crystal & case & theory & remark & result \\
\hline
[TaO(H3SiO4)(OH)3(H2O)]⁻ anion in water & distorted octahedral, singlet, ligand bound by 1 O, protonated at O ×3; ligand, in any protonation state: silicate & B3LYP-D4/C-PCM with no outer waters & - & distance from the most positive H to its bonded O atom 0.969 Å; zero point energy EZP 299.5 kJ mol⁻¹; ligancy of Ta 6 \\
[In(C8H5O4)(OH)(H2O)4]⁺ dissolved in water & octahedral, singlet, ligand bound by 1 carboxyl O, protonated at carboxyl O; ligand, in any protonation state: phthalate & B3LYP-D4/C-PCM with no outer waters & - & distance from the most positive H to its bonded O atom 0.973 Å; zero point energy EZP 610.4 kJ mol⁻¹; ligancy of In 6 \\
neutral complex [Ni(C7H3NO4)(H2O)3] in water & octahedral, triplet, ligand bound by 2 carboxyl O and 1 ring N; ligand, in any protonation state: dipicolinate & B3LYP-D4/C-PCM with no outer waters & - & distance from the most positive H to its bonded O atom 0.971 Å; zero point energy EZP 446.1 kJ mol⁻¹; ligancy of Ni 6 \\
[SbF(OH)5]⁻ anion in water & octahedral structure, 2S + 1 = 1 & B3LYP-D4/C-PCM with no outer waters & - & distance from the most positive H to its bonded O atom 0.971 Å; zero point energy EZP 177.5 kJ mol⁻¹; ligancy of Sb 6 \\
[SnCl3(OH)2(H2O)]⁻ anion in water & octahedral structure, 2S + 1 = 1 & B3LYP-D4/C-PCM with no outer waters & - & distance from the most positive H to its bonded O atom 0.974 Å; zero point energy EZP 140.5 kJ mol⁻¹; ligancy of Sn 6 \\
neutral complex [Co(C2H3O2)2(H2O)4] in water & octahedral, quartet, ligand bound by 2 carboxyl O; ligand, in any protonation state: acetate & B3LYP-D4/C-PCM with no outer waters & - & distance from the most positive H to its bonded O atom 0.971 Å; zero point energy EZP 525.3 kJ mol⁻¹; ligancy of Co 6 \\
dication [Zn(C2H3N3)(H2O)5]²⁺ in water & octahedral, singlet, ligand bound by 1 ring N, protonated at ring N; ligand, in any protonation state: 1,2,3-triazole & B3LYP-D4/C-PCM with no outer waters & - & distance from the most positive H to its bonded O atom 0.971 Å; zero point energy EZP 483.1 kJ mol⁻¹; ligancy of Zn 6 \\
neutral complex [Ge(C2H5O2)(OH)3] in water & tetrahedral, singlet, ligand bound by 1 alcohol O, protonated at alcohol O; ligand, in any protonation state: ethylene glycol & B3LYP-D4/C-PCM with no outer waters & - & distance from the most positive H to its bonded O atom 0.971 Å; zero point energy EZP 305.6 kJ mol⁻¹; ligancy of Ge 4 \\
aqueous [GeF4(OH)2]²⁻ & octahedral, singlet & B3LYP-D4/C-PCM with no outer waters & - & distance from the most positive H to its bonded O atom 0.968 Å; zero point energy EZP 91.3 kJ mol⁻¹; ligancy of Ge 6 \\
aqueous [Ge(C2H4NO2)(OH)4]⁻ & octahedral, singlet, ligand bound by 1 amine N and 1 carboxyl O; ligand, in any protonation state: glycinate & B3LYP-D4/C-PCM with no outer waters & - & distance from the most positive H to its bonded O atom 0.968 Å; zero point energy EZP 325.7 kJ mol⁻¹; ligancy of Ge 6 \\
[Zn(C3H6NO2)(H2O)4]⁺ dissolved in water & octahedral, singlet, ligand bound by 1 amine N and 1 carboxyl O; ligand, in any protonation state: L-alaninate & B3LYP-D4/C-PCM with no outer waters & - & distance from the most positive H to its bonded O atom 0.971 Å; zero point energy EZP 511.7 kJ mol⁻¹; ligancy of Zn 6 \\
aqueous [Mn(SO4)(H2O)5] & octahedral, sextet, ligand bound by 1 sulfuryl O; ligand, in any protonation state: sulfate & B3LYP-D4/C-PCM with no outer waters & - & distance from the most positive H to its bonded O atom 0.971 Å; zero point energy EZP 362.1 kJ mol⁻¹; ligancy of Mn 6 \\
[TeO(C2H4NO2)(OH)4]⁻ anion in water & octahedral, singlet, ligand bound by 1 amine N; ligand, in any protonation state: glycinate & B3LYP-D4/C-PCM with no outer waters & - & distance from the most positive H to its bonded O atom 0.974 Å; zero point energy EZP 334.3 kJ mol⁻¹; ligancy of Te 6 \\
[Ti(C6H4O2)(OH)3(H2O)]⁻ anion in water & distorted octahedral, singlet, ligand bound by 2 phenolic O; ligand, in any protonation state: catecholate & B3LYP-D4/C-PCM with no outer waters & - & distance from the most positive H to its bonded O atom 0.970 Å; zero point energy EZP 390.5 kJ mol⁻¹; ligancy of Ti 6 \\
[PbF(H2O)3]⁺ dissolved in water & distorted seesaw, singlet & B3LYP-D4/C-PCM with no outer waters & - & distance from the most positive H to its bonded O atom 0.972 Å; zero point energy EZP 187.9 kJ mol⁻¹; ligancy of Pb 4 \\
MoO2F(OH)3³⁻ (aq) & distorted octahedron, spin multiplicity 2 & B3LYP-D4/C-PCM with no outer waters & - & distance from the most positive H to its bonded O atom 0.968 Å; zero point energy EZP 115.8 kJ mol⁻¹; ligancy of Mo 6 \\
[Cd(CH2N5)(H2O)5]⁺ dissolved in water & distorted octahedral, singlet, ligand bound by 1 ring N; ligand, in any protonation state: 5-aminotetrazolate & B3LYP-D4/C-PCM with no outer waters & - & distance from the most positive H to its bonded O atom 0.972 Å; zero point energy EZP 457.3 kJ mol⁻¹; ligancy of Cd 6 \\
aqueous [In(C3H3NS)(H2O)5]³⁺ & octahedral, singlet, ligand bound by 1 ring N; ligand, in any protonation state: thiazole & B3LYP-D4/C-PCM with no outer waters & - & distance from the most positive H to its bonded O atom 0.974 Å; zero point energy EZP 475.8 kJ mol⁻¹; ligancy of In 6 \\
aqueous [GeCl3(OH)3]²⁻ & octahedral, singlet & B3LYP-D4/C-PCM with no outer waters & - & distance from the most positive H to its bonded O atom 0.969 Å; zero point energy EZP 113.4 kJ mol⁻¹; ligancy of Ge 6 \\
neutral complex [Co(HO2)(O2)(H2O)4] in water & octahedral, quintet, ligand bound by 2 O, protonated at O; ligand, in any protonation state: peroxide & B3LYP-D4/C-PCM with no outer waters & a ligand is largely a radical, so the oxidation state is only formal & distance from the most positive H to its bonded O atom 0.971 Å; zero point energy EZP 313.2 kJ mol⁻¹; ligancy of Co 6 \\
[Al(NH2OH)(H2O)5]3+ (solvent: water) & octahedral, singlet, ligand bound by 1 O on N, protonated at amine N; ligand, in any protonation state: hydroxylamine & B3LYP-D4/C-PCM with no outer waters & - & distance from the most positive H to its bonded O atom 0.973 Å; zero point energy EZP 452.4 kJ mol⁻¹; ligancy of Al 6 \\
aqueous [ZrF5(H2O)]⁻ & octahedral, singlet & B3LYP-D4/C-PCM with no outer waters & - & distance from the most positive H to its bonded O atom 0.971 Å; zero point energy EZP 85.5 kJ mol⁻¹; ligancy of Zr 6 \\
neutral complex [BaCl(OH)(H2O)7] in water & distorted tricapped trigonal prismatic, singlet & B3LYP-D4/C-PCM with no outer waters & - & distance from the most positive H to its bonded O atom 0.970 Å; zero point energy EZP 470.3 kJ mol⁻¹; ligancy of Ba 9 \\
[Fe(C6H4N3)(H2O)5]⁺ dissolved in water & octahedral, quintet, ligand bound by 1 ring N; ligand, in any protonation state: benzotriazole & B3LYP-D4/C-PCM with no outer waters & - & distance from the most positive H to its bonded O atom 0.971 Å; zero point energy EZP 571.8 kJ mol⁻¹; ligancy of Fe 6 \\